Simulation summary

When an O vacancy with added N near the interface of amorphous SiO2 on amorphous InGaZnO4 (model 2) (6.6 Å into the amorphous InGaZnO4 from interface 1) is calculated with DFT-r2SCAN (remark: one site in one model; the glass itself may hold the carrier; the passivant doesn't stay bonded at the defect; the defect moves or rebonds away from this site; includes a wider rearrangement of the stack; an unsure charge correction; the same calculation in HSE06 missed its lab check), the transition level above valence band of amorphous InGaZnO4 (+5/+4) is 0.06 eV.